First-principles data

compound	case	theory	remark	result
Al-doped Ge (Fd-3m, 3.12 at.% substitutional Al, 1.4×10²¹ cm⁻³)	periodic charge-neutral doping, pristine r2SCAN lattice constants	r2SCAN meta-GGA	-	average linear lattice strain if the cell were allowed to relax 0.091 %; (Δa/a)/N_dopant 0.67 Å³
scission of CH₃CHO* into CH₃CO* and H* on the (011) face of IrSi terminated by Si (axes b < a < c)	-	RPBE//rev-vdW-DF2	not checked against measurements	surface reaction energy ΔE, each adsorbate in its own cell -0.09 eV